Calculated properties

1. Ta4Se3S5 (space group Cm), 50% unlike-species pairs, Cm ordering: HSE06+D3(BJ) theoretical bandgap 0.00 eV
2. SnCdNaKS4 (space group I-4), 33% unlike-species pairs, I-4 ordering: HSE theoretical bandgap 1.24 eV
3. barium tin germanide (Ba4Sn3Ge9) (space group Cm), +1.6% strain applied along the [001] axis: HSE theoretical bandgap 0.00 eV
4. SeTe (space group C2/m): r2SCAN+D3(BJ) theoretical bandgap 0.00 eV [expt.: Se0.5Te0.5 (alloy, P3121): optical gap = 0.75 eV (approximate, nominal composition, optical absorption)]
5. InGeS3 (space group P-31m): PBEsol+D3(BJ) theoretical bandgap 0.91 eV
6. hafnium gold nitride (Hf3AuN) (space group Pm-3m), under biaxial strain of -1% in the (110) plane: OFR2 theoretical bandgap 0.00 eV
7. Re2Mo2S3Te5 (space group P3m1), under 2 GPa: HSE03 theoretical bandgap 0.00 eV
8. Be-Co-Ir-Al compound Be8CoIrAl2 (space group P-4m2): PBEsol+DMFT theoretical bandgap 0.42 eV